{"formula": "GeIO2Sb", "sg": "I4mm, no. 107", "xc": "SevenNet-0 (machine-learned potential)", "formation energy [eV atom⁻¹]": -1.03}
{"formula": "BiInTi6", "sg": "P-6m2, no. 187", "xc": "MACE-MPA-0 (machine-learned potential)", "volume per atom [Å3/atom]": 18.3}
{"formula": "C2CrMoVW", "sg": "P4mm, no. 99", "case": "using the NbMoVCrC2 cell parameters", "xc": "HSE06", "lowest zone-center optical phonon frequency (negative if imaginary) [1/cm]": 122.0}
{"formula": "Ir2Pt", "sg": "P-3m1, no. 164", "xc": "r2SCAN+rVV10", "density of states within about 0.2 eV of the Fermi energy [states/eV per atom]": 1.109, "average Fermi velocity [10⁵ m/s]": 4.949}
{"formula": "rhombohedral KNbO3", "sg": "R3m, no. 160", "case": "+4.5% strain applied along the [11-20] axis", "xc": "DD-r2SCANH", "calculated band gap E_g [eV]": 4.35}
{"formula": "BaPdTe", "sg": "I4_1md, no. 109", "xc": "HSE06", "calculated band gap E_g [eV]": 1.04}
{"formula": "Hf2SSe5Zr", "sg": "Cm, no. 8", "case": "-2% equibiaxial strain in (001)", "xc": "HSE06+D3", "calculated band gap E_g [eV]": 0.87}
{"formula": "TaPt", "sg": "P4/mmm", "xc": "HSEsol", "calculated band gap E_g [eV]": 0.00, "experiment": "TaPt (phase not stated): band gap 0 eV (a metal, no gap)"}